{"formula": "clean Ru(0001)", "case": "(cyclopentadienyl)trimethoxohafnium adsorbed on a full inhibitor layer of acetic acid (bound by AcOH → C2H3O2* + ½ H2; 7.6 per nm²), surface cell area 1.57 nm²", "xc": "rev-vdW-DF2//r²SCAN+rVV10", "remark": "not checked against measurements", "molecular adsorption energy (negative if bound) [eV]": -0.45}
{"formula": "methyl-terminated amorphous SiO2 with residual OH (2.8 Si-CH3 and 1.4 OH per nm²), a model of SiOCH", "case": "reaction O-H* + TiCl4 → O-TiCl3* + HCl, surface cell area 1.45 nm²", "xc": "HSE06-D3(BJ)//r²SCAN+rVV10", "remark": "not checked against measurements; one patch of a glass that a learned potential made; the slab may have a lower form", "ΔE_rxn (separated reactants → adsorbed products) [eV]": -0.72, "overall reaction energy, separated reactants to separated products [eV]": -0.36, "desorption energy E_des of the gas-phase product [eV]": 0.36}
{"formula": "freestanding (001)-oriented HfO2 thin film 6 cation layers thick, cut from the ferroelectric orthorhombic Pca2_1 phase", "case": "[001] polar axis, two-sided NH3 adsorption, 2 per side per 26 Å² cell, sides defined by the as-cut polarization", "xc": "one-shot HSE06 on r²SCAN+rVV10 orbitals and geometries", "remark": "not checked against measurements; the film left that phase as it relaxed, and what it became depends on the search", "surface excess energy per unit area relative to the parent crystal and gaseous NH3 at 0 K, averaged over both sides [J/m^2]": 0.584, "E_rel w.r.t. monoclinic P21/c bulk and NH3(g) at 0 K [meV per cation]": 231.1}
{"formula": "otherwise hydrogen-terminated Si(110) surface", "case": "reaction Ge2H5* → GeH* + GeH4(g) (elimination from an adsorbed fragment; the group's GeH3 leaves with one of its own H atoms) at two bonded surface atoms (Si-Ge2H5 and Si-H), 1.25 nm² supercell", "xc": "HSE06-D3(BJ)//r²SCAN+rVV10", "remark": "not checked against measurements", "forward activation energy [eV]": 1.60, "backward barrier from the adsorbed products [eV]": 0.27, "Ea,overall incl. desorption (largest energy increase from any state to a later one) [eV]": 1.74}
{"formula": "the reaction SiFCH3* → CH3* + SiF* on Ni-terminated δ-Ni2Si(100) (axes b < a < c)", "xc": "r²SCAN+rVV10//rev-vdW-DF2", "remark": "the same calculation in rev-vdW-DF2 missed its lab check", "Ea from the adsorbed reactant [eV]": 0.67}
{"formula": "amorphous oxide with a metal composition of In:Ga:Zn = 1:1:4", "case": "O atom (bonded to 2 In and 2 Zn; 2.93 Å from the defect) at interstitial H (charge -1; as H on metal; nearest metals Zn at 1.7 Å, In at 1.9 Å, Zn at 2.5 Å, In at 2.9 Å and Zn at 3.2 Å)", "xc": "LAK on r²SCAN geometries", "remark": "such values missed their lab check; a learned potential made the glass; usually not the lowest form at this charge; the sign means little, as η is near 1", "¹⁷O quadrupolar coupling constant C_Q [MHz]": 3.18}
{"formula": "CHC(C)O adsorbate on Mo(110)", "xc": "r²SCAN+rVV10//rev-vdW-DF2", "remark": "the same calculation in rev-vdW-DF2 missed its lab check", "formation energy referenced to gas-phase CH4, H2O and H2 [eV]": 3.23}
{"formula": "SiO2 on polar 4H-SiC surfaces", "case": "Si dangling bond (backed by three C) with added F (charge 0; 0.1 Å into the 4H-SiC from the interface at the Si face (0001) of 4H-SiC; nearest its centre are F at 0.8 Å, Si at 0.8 Å and C at 2.1 Å) in a stack", "xc": "PBEsol on HSE06 geometries", "remark": "atoms' shifts narrowly missed their lab check; one small model of the interface", "defect-induced Si 2p BE shift in the initial-state approximation (one atom, 0.8 Å from the defect center) [eV]": 0.79, "defect-induced C 1s BE shift in the initial-state approximation (one atom, 2.1 Å from the defect center) [eV]": -0.02, "defect-induced C 1s BE shift in the initial-state approximation (one atom, 2.2 Å from the defect center) [eV]": 0.03, "defect-induced C 1s BE shift in the initial-state approximation (one atom, 2.3 Å from the defect center) [eV]": 0.09, "change in O 1s binding energy on introducing the defect (initial-state model, single atom, lower in value of 2 kinds of site 2.9 Å from the defect centre) [eV]": -0.27, "initial-state ΔBE(O 1s) due to the defect (avg. of 2 atoms, higher ΔBE of 2 site types 2.9 Å from defect center) [eV]": -0.07}
{"formula": "MgO", "sg": "Fm-3m", "case": "P migration by the interstitial mechanism, path: the lowest for long-range travel, charge -1", "xc": "HSE06", "remark": "not checked against measurements", "ΔP_min, lowest principal value of the transition-state elastic dipole tensor less the orientational average of the ground-state one (P > 0 for expansion) [eV]": -3.5, "middle principal value of the elastic dipole difference between the transition state and the orientational average of the ground state, positive for expansion [eV]": -3.4, "largest eigenvalue of ΔPij = Pij(saddle) − ⟨Pij(ground state)⟩ averaged over orientations (positive for lattice expansion) [eV]": 15.5}
{"formula": "the aqueous oxidation of the Ge-Si bond of GeH(GeH3)(SiH3)-SiH3 (a cluster model of SiGe) by peracetic acid", "case": "3 further explicit waters, etchant at 1 mol/L, one-step oxidation", "xc": "LC-ωPBE-D3(BJ)/SMD//B3LYP-D4", "remark": "this method missed its lab check; ωB97M-V's barriers for Ge and SiGe are far above those from measured etch rates", "Gibbs energy of activation at 25 °C taken as the largest increase from the reactants or any preceding minimum [kJ/mol]": 128.1, "log10 of the pseudo-first-order Eyring rate constant per bond in s⁻¹ at 25 °C and 1 mol/L etchant": -9.6}
{"formula": "pair of neutral Li and Mn atoms in vacuum", "case": "lowest state found, head-on (180° c.m. scattering), c.m. energies", "xc": "scalar-relativistic CCSD(T)", "remark": "not checked against measurements; less sure, as one determinant describes the pair poorly", "distance of closest approach at 3 eV [angstrom]": 1.595}
{"formula": "Ni-Al compound NiAl", "sg": "Pm-3m, No. 221", "case": "free-standing wire, 0.42 nm across and running along [111],, 6 atoms/cell, cell formula Al3Ni3", "xc": "r2SCAN", "remark": "this method missed its lab check on elements' work functions", "electron work function [eV]": 4.22}
{"formula": "gaseous 1,3-cyclohexadiene (chd)", "case": "C atom (bonded to H and 2 C; C-C 1.34 to 1.46 Å; one of 2 alike), one molecule in free space", "xc": "r²SCAN+rVV10", "bonded C–H distance [angstrom]": 1.08}
{"formula": "gaseous TiCl3(NMe2)", "case": "name: trichloro(dimethylamido)titanium", "xc": "ωB97X-D3(BJ)", "zero-point vibrational energy (ZPVE) [eV]": 2.369}
{"formula": "Sc-substituted polar orthorhombic Hf0.75Zr0.25O2 with Sc on 6.25% of cation sites and 1.56% of the O sites vacant to compensate it", "case": "fully relaxed, one Hf23Zr7Sc2O63 special quasirandom structure (SQS), single-domain, x_1 along the long axis and x_3 along P, with P referenced to fluorite", "xc": "r²SCAN+rVV10", "piezoelectric tensor component e33 at fixed internal coordinates [C/m2]": 0.60, "e33^int [C/m2]": -1.87, "C33 at fixed internal atomic coordinates [GPa]": 442}
{"formula": "amorphous TiO2 with 4.1 OH per nm²", "case": "reaction [C6H6N]* + MoCl5 → Cl* + [C6H6N]MoCl4 at a full inhibitor layer of aniline (bound by aniline + OH* → C6H6N* + H2O; 2.7 per nm²), 1.46 nm² cell", "xc": "rev-vdW-DF2//r²SCAN+rVV10", "remark": "not checked against measurements; in the adsorbed product the ligand only bridges to the surface; one patch of a glass that a learned potential made", "ΔE_rxn (separated reactants → adsorbed products) [eV]": -1.31}
{"formula": "reaction SiH3OC(CH3)(CHC(CH3)(O))* → acac* + SiH3* on Sc/Si-terminated ScSi(010) (axes c < a < b)", "case": "acac: acetylacetonate", "xc": "rev-vdW-DF2", "remark": "this method missed its lab check; the program warned about an electronic state; it probably has a faster way to split", "apparent activation energy relative to the gas-phase reactant [eV]": -3.28}
{"formula": "W(110) surface covered by half a monolayer of oxygen on triply coordinated sites in a (2×1) pattern", "case": "reaction Hf(NMe2)4 → C8H23HfN4* + H* (by C-H scission, on the surface's metal atoms; Hf(NMe2)4 = tetrakis(dimethylamido)hafnium), surface cell area 1.13 nm²", "xc": "optB88-vdW//r²SCAN+rVV10", "remark": "not checked against measurements", "ΔE_rxn (separated reactants → adsorbed products) [eV]": -2.46}
{"formula": "Cl substituting for Co at the coincidence interface of Si-terminated CoSi2(111) with β-Si3N4(0001)", "case": "one solute atom per 0.49 nm², matched at 4:1 surface cells, rotated by 0°, Si3N4 strained by -1.2% and -1.2%", "xc": "PBEsol", "remark": "the same calculation in r2SCAN missed its lab check; an idealized interface, with no sites tried inside the Si3N4; the fracture surfaces are metastable; includes a transfer of charge that parted faces wouldn't have", "Rice-Wang strengthening energy per solute atom (positive = strengthening, negative = embrittling), solute remaining on the Si3N4 surface [eV]": -1.66}
{"formula": "Ti_In + H near the interface of amorphous HfO2 on amorphous In2O3", "case": "3.0 angstroms inside the In2O3 (amorphous) from interface 1", "xc": "HSE06", "remark": "one site in one model; not checked against measurements", "H dissociation energy to interstitial H 4.9 Å into a-In2O3, EF at the VBM of a-In2O3 [eV]": -0.42, "Eb(H) referenced to H interstitial 4.9 Å inside a-In2O3, bound > 0, EF = midgap of a-In2O3 [eV]": -0.42, "energy to release H to an interstitial site 4.9 Å into amorphous In2O3, Fermi level at the CBM of amorphous In2O3 [eV]": -0.16}
{"formula": "pair of neutral He and Lu atoms in vacuum", "case": "Φ = V/VC, with VC the bare-nucleus Coulomb repulsion, lowest electronic state found", "xc": "scalar-relativistic r²SCAN", "remark": "not checked against measurements", "screening function at an interatomic distance of 0.1 Å": 0.434, "screening function at an interatomic distance of 0.125 Å": 0.372, "screening function at an interatomic distance of 0.15 Å": 0.320, "screening function at an interatomic distance of 0.2 Å": 0.238, "screening function at an interatomic distance of 0.25 Å": 0.180, "screening function at an interatomic distance of 0.3 Å": 0.140}
{"formula": "zinc oxide ZnO", "case": "H replacing O, q = +1, n_def = 1 × 10²⁰ cm⁻³, no scattering by free carriers", "xc": "HSE06 (partly with r²SCAN force constants) + T-matrix and Boltzmann transport", "remark": "the same calculation in r2SCAN missed its lab check on dopants that give free carriers; the defect's scattering is probably a little low; rough, as an atom is too loosely held to be harmonic", "lattice thermal conductivity perpendicular to the c axis at 300 K [W/(m K)]": 29.0, "lattice thermal conductivity along the c axis at 300 K [W/(m K)]": 28.8}
{"formula": "amorphous oxide with a metal composition of In:Ga:Zn = 3:1:2", "case": "O atom (bonded to 1 In and 3 Zn; 2.68 Å from the defect) at an O vacancy (charge 0; the missing O was bonded to 1 In, 1 Ga and 2 Zn; nearest metals Ga at 1.7 Å, In at 1.9 Å, Zn at 2.4 Å, Zn at 2.9 Å and Zn at 2.9 Å)", "xc": "r2SCAN", "remark": "such values missed their lab check; a learned potential made the glass; includes a lasting rearrangement of the glass", "¹⁷O quadrupolar coupling constant C_Q [MHz]": -1.25, "EFG tensor asymmetry": 0.83}
{"formula": "underdense amorphous InGaZnO4 of density 5.53 g/cm³", "case": "24 Zn atoms, quenched, defect-free, sample ID 3", "xc": "r2SCAN", "remark": "not checked against measurements; a learned potential made the glass", "mean initial-state 1s binding energy of the 3 Zn atoms bound to 3 O minus that of all Zn atoms [eV]": 0.45, "mean initial-state 1s binding energy of the 17 Zn atoms bound to 4 O minus that of all Zn atoms [eV]": -0.09, "mean initial-state 1s binding energy of the 4 Zn atoms bound to 5 O minus that of all Zn atoms [eV]": 0.04}
{"formula": "CoCp(CO)2 adsorbed on AlN(0001), with NH2 on three in four of the top Al atoms and NH3 on the rest", "case": "1.00 intact molecules per nm²", "xc": "RPBE-D3//r²SCAN+rVV10", "remark": "not checked against measurements; the slab has an unscreened polarization field", "electronic adsorption energy ΔE_ads, exothermic negative [eV]": -0.58}
{"formula": "the gas-phase ligand exchange CuCl + SiH3N(CH3)2 → Cu(N(CH3)2) + SiH3Cl", "xc": "collision-limit rate theory on PBE0-D3(BJ)//ωB97X-D3(BJ)", "remark": "not checked against measurements; no saddle was found, and the real rate may be far lower; the pair may be trapped as a complex", "decadic logarithm of an upper limit on the reaction rate constant in cm³ per molecule per second at 100 °C in the high-pressure limit": -23.8, "decadic logarithm of an upper limit on the reaction rate constant in cm³ per molecule per second at 200 °C in the high-pressure limit": -20.7, "decadic logarithm of an upper limit on the reaction rate constant in cm³ per molecule per second at 300 °C in the high-pressure limit": -18.6, "decadic logarithm of an upper limit on the reaction rate constant in cm³ per molecule per second at 400 °C in the high-pressure limit": -17.2}
{"formula": "amorphous Si3N4 with 4.3 NH2 and 4.3 NH per nm²", "case": "reaction [C2H3O2]* + Mo(NtBu)2(NMe2)2 → NMe2* + [C2H3O2]Mo(NtBu)2(NMe2) (Mo(NtBu)2(NMe2)2 = bis(tert-butylimido)bis(dimethylamido)molybdenum) at a full inhibitor layer of acetic acid (bound by AcOH + NH2* → C2H3O2* + NH3; 4.3 per nm²), 1.16 nm² cell, gas at 10 Pa", "xc": "transition-state theory on optB88-vdW//r²SCAN+rVV10", "remark": "not checked against measurements; an unconfirmed saddle; crowded by its periodic images; its edge-sharing tetrahedra may be unusually reactive; one patch of a glass that a learned potential made; other bonds change too; the slab has a lower form; with estimated vibrations", "lg(r_net / s⁻¹) per site, competing pathways excluded, T = 150 °C": -18.8, "lg(r_net / s⁻¹) per site, competing pathways excluded, T = 250 °C": -16.2, "lg(r_net / s⁻¹) per site, competing pathways excluded, T = 350 °C": -14.4}
{"formula": "cobalt silicide CoSi2", "sg": "Fm-3m, No. 225", "case": "vanadium replacing Co", "xc": "RPBE + defect scattering theory", "remark": "not checked against measurements", "specific residual resistivity (dilute limit) [μΩ cm per at.%]": 25.4}
{"formula": "gas-phase ligand-exchange reaction WCl5 + SiH(CH3)3 → WHCl4 + SiCl(CH3)3", "xc": "PBE0-D3(BJ)//ωB97X-D3(BJ)", "remark": "not checked against measurements; strong spin-orbit coupling is left out", "enthalpy of reaction at 298 K [kJ/mol]": -29.6}
{"formula": "decomposition of an adsorbed EtCp ligand to adsorbed cyclo[C(CHCH3)CHCHCHCH] and adsorbed H on Rh(211)", "xc": "rev-vdW-DF2", "length of the breaking C-H bond in the transition state [angstrom]": 1.42, "absolute value of the transition-state imaginary frequency, frozen slab [cm-1]": 512, "net adsorbate charge at the transition state from Bader analysis [e]": -0.13, "E_ZPE(TS) − E_ZPE(IS) [eV]": -0.12}
{"formula": "ionizing collision of an electron with a free SeOBr2 molecule producing SeOBr + Br⁺ + 2e", "xc": "PBE0-D3(BJ)//ωB97X-D3(BJ)", "remark": "not checked against measurements", "thermochemical threshold at 0 K [eV]": 13.47}
{"formula": "dissociative electron attachment to gas-phase AlOBr yielding Br⁻ and AlO", "xc": "CCSD(T)//ωB97X-D3(BJ)", "remark": "not checked against measurements", "thermochemical threshold at 0 K [eV]": 0.47}